PBEsol+D3(BJ) gives monoclinic SbNSe (space group P2_1/c) (remark: doubtful) a mean electron mass of 0.69 electron masses. TASK predicts that Mg2AgAlTe4 (space group I-42m) has a mean electron mass of 0.23 electron masses.